formula & symmetry & method & CIELAB lightness L* & a* & b* & colour coordinate C* (CIELAB) \\
\hline
AlGa$_5$Mg & P4/mmm, tetragonal & r2SCAN & 93 & 0.00 & -1 & 1 \\
ZnRh$_5$Ca$_2$As$_2$ & P4/mbm, tetragonal & r2SCAN & 78 & 0.00 & 9 & 9 \\
Al$_2$Ga$_2$ScCa & P$\bar{3}$m1, trigonal & r2SCAN & 77 & 5 & 0.00 & 5 \\
Nb$_4$BaO$_5$F & P4/mmm, tetragonal & r2SCAN & 71 & -11 & 13 & 17 \\
Bi$_8$Pd$_3$Ca$_4$ & P$\bar{4}$m2, tetragonal & r2SCAN+rVV10 & 86 & -4 & 19 & 20 \\
Zn$_7$Ag$_2$Y$_3$ & R$\bar{3}$m, rhombohedral & r2SCAN & 79 & 7 & 23 & 24 \\
Ga$_7$Pt$_4$Sr$_3$ & C2/m, monoclinic & r2SCAN & 84 & -1 & 6 & 6 \\
Zr6SnSb2 & P-62m & r2SCAN & 77 & 11 & 17 & 20 \\
tetragonal TbRhIn$_{5}$ & P4/mmm & r2SCAN & 81 & 0.00 & -1 & 1 \\
DyAsS & Pnma, orthorhombic & r2SCAN & 73 & 1 & 10 & 10 \\
BaAuIn2Si & I4mm & r2SCAN & 80 & 0.00 & 1 & 1 \\
YSc3Rh4 & R-3m & r2SCAN & 73 & 6 & 20 & 21 \\
SrPt5Ge2 & Immm & r2SCAN & 79 & -1 & 0.00 & 1 \\
Hf$_3$SiC$_2$ & P6$_3$/mmc, hexagonal & r2SCAN & 78 & 0.00 & 2 & 2 \\
In$_2$PtPdBa & P4/nmm, tetragonal & r2SCAN & 82 & -2 & 16 & 17 \\
Ir$_2$Zr$_2$Ca & I4/mmm, tetragonal & r2SCAN & 71 & -3 & 2 & 3 \\
IrRh$_2$W & Cmcm, orthorhombic & r2SCAN & 83 & 0.00 & -2 & 2 \\
BaHg4F12 & Im-3m & r2SCAN & 20 & 31 & 20 & 37 \\
Cu$_2$LaCa & Amm2, orthorhombic & r2SCAN & 78 & 0.00 & 6 & 6 \\
Ga$_2$AuRhLa & P4/nmm, tetragonal & r2SCAN & 80 & -4 & 4 & 6 \\
Fe$_3$Mn & I4/mmm, tetragonal & r2SCAN & 84 & 0.00 & 4 & 4 \\
SnNi$_4$Y & F$\bar{4}$3m, cubic & r2SCAN & 78 & -3 & 1 & 4 \\
AgRu$_2$MgY$_4$ & R$\bar{3}$m, rhombohedral & r2SCAN & 75 & -4 & 3 & 5 \\
IrRuMnTa & F$\bar{4}$3m, cubic & r2SCAN & 78 & -3 & -3 & 4 \\